First-principles data

AlIn₂MoO₆ in R3 by r2SCAN+U → highest phonon frequency 679 cm-1, highest longitudinal phonon frequency at gamma 669 cm-1, mean phonon frequency 371 cm-1, Debye temperature of the mean phonon frequency 711 K, widest phonon gap 17 cm-1, zero point energy 68.9 meV/atom
antiperovskite IK₃O by r2SCAN+rVV10 → highest phonon frequency 319 cm-1, highest longitudinal phonon frequency at gamma 314 cm-1, mean phonon frequency 130 cm-1, Debye temperature of the mean phonon frequency 249 K, widest phonon gap 20 cm-1, zero point energy 24.2 meV/atom
michenerite (BiPdTe) by r2SCAN+rVV10 → highest phonon frequency 162 cm-1, mean phonon frequency 109 cm-1, Debye temperature of the mean phonon frequency 208 K, widest phonon gap 8 cm-1, zero point energy 20.2 meV/atom, isochoric specific heat at 298 K 0.165 J/(g K)
I₆O₁₈Rb₂Ti in R3̄ by r²SCAN → highest phonon frequency 851 cm-1, mean phonon frequency 328 cm-1, Debye temperature of the mean phonon frequency 629 K, widest phonon gap 132 cm-1, zero point energy 61.0 meV/atom, isochoric specific heat at 298 K 0.416 J/(g K)
lithium superoxide in P2₁/c by r²SCAN (remark: has imaginary modes; may be too low, without LO-TO splitting) → highest phonon frequency 1246 cm-1
Ca2MgPtO6 in P21/c by r²SCAN (remark: may be too low, without LO-TO splitting) → highest phonon frequency 706 cm-1
K₂MgO₆Se₂ in R3̄m by r²SCAN → highest phonon frequency 835 cm-1, highest longitudinal phonon frequency at gamma 835 cm-1, mean phonon frequency 324 cm-1, Debye temperature of the mean phonon frequency 621 K, widest phonon gap 186 cm-1, zero point energy 60.2 meV/atom
BiCuTeO6 in Pc by r²SCAN (remark: has imaginary modes; may be too low, without LO-TO splitting) → highest phonon frequency 689 cm-1